With r2SCAN+rVV10, we obtain for ZrSeSI2 [P-1] a mean Bader basin volume (Zr) of 13.5 Å³, a mean Bader basin volume (Se) of 30.4 Å³, a mean Bader basin volume (S) of 26.7 Å³ and a mean Bader basin volume (I) of 43.4 Å³.
With r2SCAN, we obtain for Mg2PtIn [P4/mmm] a mean Bader basin volume (Mg) of 6.1 Å³, a mean Bader basin volume (Pt) of 30.8 Å³ and a mean Bader basin volume (In) of 32.5 Å³.
With r2SCAN+U, we obtain for ZnCr2O6 [C2/m] a mean Bader basin volume (Zn) of 9.3 Å³, a mean Bader basin volume (Cr) of 7.2 Å³ and a mean Bader basin volume (O) of 14.4 Å³.
Calculations on Pd5Pt4 [I4/mmm] with r2SCAN yield a mean Bader basin volume (Pd) of 14.5 Å³ and a mean Bader basin volume (Pt) of 16.1 Å³.
With r2SCAN+U, we obtain for Ba3Cr2O6 [R-3c] a mean Bader basin volume (Ba) of 22.2 Å³, a mean Bader basin volume (Cr) of 8.4 Å³ and a mean Bader basin volume (O) of 13.2 Å³.
Calculations on La2CoGa4Sn2 [I4/mmm] with r2SCAN yield a mean Bader basin volume (La) of 22.6 Å³, a mean Bader basin volume (Co) of 15.2 Å³, a mean Bader basin volume (Ga) of 20.6 Å³ and a mean Bader basin volume (Sn) of 25.6 Å³.
Calculations on Ce3CmZr4O14 [R-3m] with r2SCAN+U yield a mean Bader basin volume (Ce) of 17.6 Å³, a mean Bader basin volume (Cm) of 17.3 Å³, a mean Bader basin volume (Zr) of 10.1 Å³ and a mean Bader basin volume (O) of 14.2 Å³.
With r2SCAN, we obtain for Hf3Ni2RhAl3 [P-62m] a mean Bader basin volume (Hf) of 14.3 Å³, a mean Bader basin volume (Ni) of 22.0 Å³, a mean Bader basin volume (Rh) of 28.6 Å³ and a mean Bader basin volume (Al) of 9.4 Å³.
With r2SCAN, we obtain for Y5Rh4Sn [P4/mmm] a mean Bader basin volume (Y) of 15.2 Å³, a mean Bader basin volume (Rh) of 25.8 Å³ and a mean Bader basin volume (Sn) of 34.3 Å³.
With r2SCAN, we obtain for Cs2Zn3RhF12 [R-3m] a mean Bader basin volume (Cs) of 38.4 Å³, a mean Bader basin volume (Zn) of 8.4 Å³, a mean Bader basin volume (Rh) of 10.7 Å³ and a mean Bader basin volume (F) of 14.6 Å³.
With r2SCAN+rVV10, we obtain for ErAgP2Se6 [P-31c] a mean Bader basin volume (Ag) of 20.2 Å³, a mean Bader basin volume (Er) of 15.6 Å³, a mean Bader basin volume (P) of 14.8 Å³ and a mean Bader basin volume (Se) of 31.0 Å³.
With r2SCAN+rVV10, we obtain for Se [P3221] a mean Bader basin volume (Se) of 28.2 Å³.
Calculations on CeHg3 [P63/mmc] with r2SCAN yield a mean Bader basin volume (Ce) of 21.9 Å³ and a mean Bader basin volume (Hg) of 26.5 Å³.
Calculations on Ba8PdAgAu2 [P2/m] with r2SCAN yield a mean Bader basin volume (Ba) of 45.4 Å³, a mean Bader basin volume (Pd) of 50.2 Å³, a mean Bader basin volume (Ag) of 57.5 Å³ and a mean Bader basin volume (Au) of 57.1 Å³.
With r2SCAN+rVV10, we obtain for Na5BaBr7 [Cmcm] a mean Bader basin volume (Na) of 9.5 Å³, a mean Bader basin volume (Ba) of 27.1 Å³ and a mean Bader basin volume (Br) of 41.3 Å³.
With r2SCAN+rVV10, we obtain for Pt3AlO8 [R-3m] a mean Bader basin volume (Pt) of 12.6 Å³, a mean Bader basin volume (Al) of 3.5 Å³ and a mean Bader basin volume (O) of 12.0 Å³.